[r²SCAN+rVV10] β-Si3N4(0001) functionalized with 6.0 NH2 and 6.0 NH per square nanometer, reaction N-SiH3* + N2H4 → N-SiH2(NHNH2)* + H2 (co-reactant's ligand exchange; following N-H* + SiH3(NiPr2) → N-SiH3* + HNiPr2; the grafted Si is bonded to one NH of the surface), cell area 1.50 nm² (remark: this method missed its lab check on barriers; a higher saddle may lie on the way; the saddle covers only a later part of the step): E(TS) − E(adsorbed reactants) = 1.27 eV, E(TS) − E(separated reactants) = 0.84 eV
[r²SCAN-D4/SMD//B3LYP-D4] the aqueous cleavage of the Si-Si bond of SiF-Si at a corner of a ten-atom cage cut from silicon and capped with H, as on a (111) face (a cluster model of silicon) by HF2⁻ with NH4⁺, 3 further explicit waters, etchant at 1 mol/L, its parts already together, associative path (remark: this method missed its lab check; the change with temperature is unreliable): log10 of the pseudo-first-order Eyring rate constant per bond in s⁻¹ at 80 °C and 1 mol/L preassociated etchant = -1.7
[r²SCAN+rVV10 with HSE06 band edges + a hydrogenic model with r²SCAN's band mass] wurtzite CdSe [P63mc], Bi on Cd's site, in the growth that favours it most, with chemical potentials relative to the elements of 0 eV for Bi and -0.72 eV for Cd (remark: not checked against measurements): formation energy in the 0 charge state with the Fermi level at the valence band maximum = 1.23 eV
[r²SCAN + one-dimensional multiphonon theory with HSE06 coupling] wurtzite ZnO [P63mc], N on O's site next to a vacancy of Zn, net spin 2 μB at charge -1 and 1 μB at charge -2 (remark: one charge is never the lowest (negative U); such values missed their lab check badly, and real capture can be far faster): direct multiphonon-emission cross section for conduction-band electron capture at 300 K, q = -1 = 1.3e-18 cm²
[PBEsol on r²SCAN geometries] HfC [Fm-3m], nickel diffusing by the vacancy mechanism, on the Hf sublattice, in a pair with one Hf vacancy (remark: not checked against measurements): solute–vacancy binding enthalpy at 0 K (positive when the pair is bound) = 2.92 eV
[r²SCAN molecular dynamics] bare (100)-oriented TiN surface, one impact of a neutral 25 eV Xe atom, θ = 0°, aim point 0.1 Å from the topmost Ti, impact parameter 0.10 Å to an Ti at depth 0.2 Å and 0.10 Å to an N at depth 2.2 Å, T = 0 K, depth positive below the host's top atom, negative above (remark: one trajectory, not a mean): E_kin,proj(t = 1.3 fs) = 25.03 eV, E_kin,proj(t = 11.6 fs) = 25.05 eV, E_kin,proj(t = 22.3 fs) = 25.03 eV, E_kin,proj(t = 33 fs) = 24.54 eV, E_kin,proj(t = 44.1 fs) = 19.87 eV, E_kin,proj(t = 51.8 fs) = 10.88 eV
[LAK on r²SCAN geometries] β-Ga2O3 (C2/m) with Re on 4.17% of the Ga sites (1.6×10²¹ cm⁻³), periodic array of neutral dopants, site beside 6 O, at the undoped r2SCAN lattice, site symmetry m, no spin-orbit coupling (remark: not checked against measurements; one dopant per cell can't show mixed charge states; dopant states pin the Fermi level, so the carrier count is an estimate): n/N_D = 0.19
[HISS] bixbyite Y2O3, substitutional copper impurity at the yttrium site, Y site with 6 O ligands, mean bond length 2.28 Å, net spin moment 1 μB when the charge is +1 and 2 μB when it is 0, metastable geometry at charge +1 (remark: may be a broken-symmetry spin state; such values missed their lab check): relaxation energy in charge state +1, from the equilibrium geometry of charge state 0 = 1.11 eV, S_HR in charge state +1, from the geometry of charge state 0 = 38, energy of the effective phonon mode at charge +1, 1D configuration coordinate for the +1/0 transition = 24 meV, relaxation energy in charge state 0, from the equilibrium geometry of charge state +1 = 1.28 eV, S_HR in charge state 0, from the geometry of charge state +1 = 38, energy of the effective phonon mode at charge 0, 1D configuration coordinate for the +1/0 transition = 29 meV